Computed values

Compound, Symmetry, Theory, ΘCW [K]
Na2Ni(SO4)2·4H2O, P21/c, r2SCAN+U, -0.25